First-principles data

PBE0 gives Si_{Hf}–In_{Hf} in m-hafnium dioxide (remark: the host may rearrange around In_Hf–Si_Hf(+1)) a pair binding energy ((In_{Hf}-Si_{Hf})^{•} formed from In_{Hf}^{×} + Si_{Hf}^{•}, positive means attraction) of 0.64 eV.

r²SCAN+U predicts that the (0001) Mn4B2S6O25 surface in P-3 (Mn-terminated, with 3 O beneath) has an outward displacement of the outermost Mn atoms relative to the slab centre of -0.71 Å.

r²SCAN with HSE06 band edges predicts that Li_{Mg} in CaMgSe2 in R-3m (remark: further charges may be stable) has a number of unpaired spins in charge state 0 of 1 and a number of unpaired spins in charge state -1 of 0.00.

r²SCAN+rVV10 predicts that the (001) C3H6KO7P surface in P212121 (H-terminated, with half a layer of H, O (out of CO), H, C (out of CO), half a layer of H and CP beneath) has an outward displacement of the outermost H atoms relative to the slab centre of -0.23 Å.